Calculated properties

Crystal & Symmetry & Method & Remark & Energy relative to the composition-weighted average of ScO2 and ScS2 in their C2/m forms [meV atom⁻¹] \\
\hline
monoclinic ScSO & Cm, #8 & RPA@r²SCAN & doubtful: the cell and its end members may not have kept one structure & 113.3 \\